Computed values

crystal  symmetry  theory  result
LaPtRhY  Amm2  DFT-r2SCAN  distance between the nearest lanthanum and rhodium atoms 2.71 Å; distance between the nearest rhodium and platinum atoms 2.92 Å; distance between the nearest yttrium and rhodium atoms 2.99 Å
VP4  C2/m  DFT-r2SCAN  closest P–P contact distance 2.20 Å; distance between the nearest vanadium and phosphorus atoms 2.39 Å
Au<sub>4</sub>Ir<sub>3</sub>La<sub>8</sub>Ni  R-3m  DFT-r2SCAN  distance between the nearest lanthanum and iridium atoms 2.90 Å; distance between the nearest lanthanum and nickel atoms 2.92 Å; distance between the nearest lanthanum and gold atoms 3.15 Å
Sc2Mg2CuAuZn2  #115  DFT-r2SCAN  distance between the nearest magnesium and copper atoms 2.80 Å; distance between the nearest magnesium and zinc atoms 2.80 Å; distance between the nearest scandium and copper atoms 2.80 Å; distance between the nearest scandium and zinc atoms 2.80 Å; distance between the nearest magnesium and gold atoms 2.84 Å
Au<sub>5</sub>Cu<sub>2</sub>Ga<sub>2</sub>  C2/m  DFT-r2SCAN  distance between the nearest gold and gallium atoms 2.62 Å; distance between the nearest copper and gold atoms 2.64 Å
K<sub>2</sub>S<sub>11</sub>Sn<sub>2</sub>Y<sub>4</sub>  P4/ncc  r2SCAN+rVV10  distance between the nearest tin and sulfur atoms 2.38 Å; distance between the nearest yttrium and sulfur atoms 2.68 Å; distance between the nearest potassium and sulfur atoms 3.34 Å
Au<sub>9</sub>Bi<sub>2</sub>Ca  R-3m  DFT-r2SCAN  closest Au–Au contact distance 2.79 Å; distance between the nearest calcium and gold atoms 3.24 Å; distance between the nearest gold and bismuth atoms 3.28 Å
Rh<sub>2</sub>SnTa  I4/mmm  DFT-r2SCAN  distance between the nearest rhodium and tin atoms 2.80 Å; distance between the nearest rhodium and tantalum atoms 2.80 Å
NpO<sub>8</sub>Sc<sub>2</sub>Y  Cmmm  DFT-r2SCAN  distance between the nearest neptunium and oxygen atoms 1.98 Å; distance between the nearest scandium and oxygen atoms 2.01 Å; distance between the nearest yttrium and oxygen atoms 2.18 Å
C<sub>2</sub>Mg<sub>2</sub>TiZr<sub>3</sub>  P3m1  DFT-r2SCAN  distance between the nearest titanium and carbon atoms 2.15 Å; distance between the nearest zirconium and carbon atoms 2.27 Å; distance between the nearest magnesium and titanium atoms 3.20 Å; closest Mg–Mg contact distance 3.28 Å
Ni5ZrO4(BO3)2  Pmc21  r2SCAN+U  distance between the nearest boron and oxygen atoms 1.37 Å; distance between the nearest nickel and oxygen atoms 1.89 Å; distance between the nearest zirconium and oxygen atoms 2.04 Å
AlS<sub>8</sub>W<sub>4</sub>  F-43m  DFT-r2SCAN  distance between the nearest aluminum and sulfur atoms 2.27 Å; distance between the nearest tungsten and sulfur atoms 2.35 Å
AlCuPdTi  F-43m  DFT-r2SCAN  distance between the nearest copper and aluminum atoms 2.64 Å; distance between the nearest palladium and aluminum atoms 2.64 Å; distance between the nearest titanium and palladium atoms 2.64 Å
F<sub>6</sub>MgO<sub>2</sub>V<sub>2</sub>  P1  r2SCAN+U  distance between the nearest vanadium and oxygen atoms 1.62 Å; distance between the nearest vanadium and fluorine atoms 1.83 Å; distance between the nearest magnesium and fluorine atoms 1.96 Å
AlBa<sub>2</sub>Ge<sub>3</sub>  Fmmm  DFT-r2SCAN  distance between the nearest aluminum and germanium atoms 2.48 Å; distance between the nearest barium and germanium atoms 3.52 Å
As<sub>2</sub>O<sub>8</sub>Pb<sub>3</sub>  R-3m  DFT-r2SCAN  distance between the nearest arsenic and oxygen atoms 1.68 Å; distance between the nearest lead and oxygen atoms 2.34 Å
As<sub>2</sub>AtCs<sub>5</sub>  I4/mcm  r2SCAN+rVV10  closest As–As contact distance 2.57 Å; distance between the nearest cesium and arsenic atoms 3.54 Å; distance between the nearest cesium and astatine atoms 3.99 Å
Sc<sub>2</sub>Te<sub>3</sub>  C2/c  r2SCAN+rVV10  distance between the nearest scandium and tellurium atoms 2.89 Å
Co4Pt3  I4/mmm  DFT-r2SCAN  closest Co–Co contact distance 2.45 Å; distance between the nearest cobalt and platinum atoms 2.62 Å
Zr2Pt2Cu2InAl  P-4m2  DFT-r2SCAN  distance between the nearest copper and aluminum atoms 2.72 Å; distance between the nearest zirconium and copper atoms 2.72 Å; distance between the nearest zirconium and platinum atoms 2.72 Å; distance between the nearest platinum and indium atoms 2.85 Å
FeLa<sub>8</sub>Rh<sub>2</sub>  C2/m  DFT-r2SCAN  distance between the nearest lanthanum and iron atoms 2.61 Å; distance between the nearest lanthanum and rhodium atoms 2.62 Å
S<sub>2</sub>SiTeY<sub>4</sub>  P2/m  DFT-r2SCAN  distance between the nearest yttrium and sulfur atoms 2.76 Å; distance between the nearest yttrium and silicon atoms 2.84 Å; distance between the nearest yttrium and tellurium atoms 3.01 Å
spinel Y2MgS4  Fd-3m  DFT-r2SCAN  distance between the nearest magnesium and sulfur atoms 2.50 Å; distance between the nearest yttrium and sulfur atoms 2.74 Å
Eu<sub>2</sub>I<sub>6</sub>Pb  R-3m  r2SCAN+rVV10  distance between the nearest europium and iodine atoms 3.23 Å; distance between the nearest lead and iodine atoms 3.24 Å
Cr<sub>2</sub>LiS<sub>4</sub>  Fd-3m  DFT-r2SCAN  distance between the nearest lithium and sulfur atoms 2.33 Å; distance between the nearest chromium and sulfur atoms 2.40 Å
Ba<sub>2</sub>BrLuS<sub>3</sub>  P4/nmm  r2SCAN+rVV10  distance between the nearest lutetium and sulfur atoms 2.50 Å; distance between the nearest barium and sulfur atoms 3.05 Å; distance between the nearest lutetium and bromine atoms 3.28 Å
Ti5CoPd4  Pmm2  DFT-r2SCAN  closest Ti–Ti contact distance 2.61 Å; distance between the nearest titanium and cobalt atoms 2.65 Å; distance between the nearest titanium and palladium atoms 2.74 Å
CuGa<sub>3</sub>Sr<sub>2</sub>Zn<sub>4</sub>  P-4m2  DFT-r2SCAN  distance between the nearest copper and zinc atoms 2.51 Å; distance between the nearest zinc and gallium atoms 2.51 Å; distance between the nearest strontium and gallium atoms 3.32 Å
CaPtSb  P-6m2  DFT-r2SCAN  distance between the nearest platinum and antimony atoms 2.60 Å; distance between the nearest calcium and antimony atoms 3.32 Å
AgBr<sub>6</sub>CuNa<sub>2</sub>  P1  r2SCAN+rVV10  distance between the nearest copper and bromine atoms 2.41 Å; distance between the nearest silver and bromine atoms 2.57 Å; distance between the nearest sodium and bromine atoms 2.86 Å
NbRu<sub>3</sub>Ta<sub>4</sub>  P4/mmm  DFT-r2SCAN  distance between the nearest tantalum and niobium atoms 2.75 Å; distance between the nearest tantalum and ruthenium atoms 2.75 Å
C9H9N5O  P-1  r2SCAN+rVV10  distance between the nearest hydrogen and nitrogen atoms 1.02 Å; distance between the nearest carbon and hydrogen atoms 1.08 Å; distance between the nearest carbon and oxygen atoms 1.25 Å; closest N–N contact distance 1.30 Å; distance between the nearest carbon and nitrogen atoms 1.31 Å